Simulation summary

r²SCAN+rVV10 run on NbO(PO4) (C2, no. 5) finished: magnetization M = 0.00 μB per atom
r²SCAN0 run on Cs2KTbCl6 (Fm-3m) finished: volumetric mass density = 3.20 g/cc, formation energy with respect to competing phases = 10 meV atom⁻¹